First-principles data

| Compound | Space group | System | Theory | Result |
|---|---|---|---|---|
| SrIrZn2 intermetallic | #160 | -1.5% equibiaxial strain in (0001) | HSE12s | lowest optical phonon at the zone centre (negative if imaginary) 68.96 cm⁻¹ |
| BaSr2Al4O9 (barium strontium aluminum oxide) | #166 | - | r2SCAN meta-GGA | lowest optical phonon at the zone centre (negative if imaginary) -81.46 cm⁻¹; mean electronic relative permittivity 3.569; long-wavelength refractive index (mean over directions) 1.889; birefringence (extraordinary less ordinary index) 0.007 |